RbBiCl6 [R-3m], lattice parameters set to CsBiCl6 values by evGW@r2SCAN => theoretical E_g 4.01 eV